crystal, case, functional, remark, equilibrium defect charge state across the full band gap of Si0.75Ge0.25 [e]
a Si dangling bond (backed by three Si) with added O near the interface of SiO2 on Si0.75Ge0.25(001) strained to Si, 0.8 Å into the Si0.75Ge0.25 from interface 2, HISS, one site in one model; shallow levels aren't counted; a lower structure may be missing; the passivant also bonds to other atoms, -1